First-principles data

* α-cristobalite SiO2(101) with 4.9 single silanols per nm², band of the Si-O stretch of OH bonded to Si (mixed with the bend of OH bonded to Si; motion of the slab's own bonds; 4 modes per cell) at the reacting site before the step O-H* + Si(nPr)(OMe)3 → O-Si(nPr)(OMe)2* + MeOH, 1.6 nm² cell: DFT (PBEsol) (remark: such values missed their lab check in r2SCAN+rVV10) harmonic wavenumber (intensity-weighted mean) 895 cm-1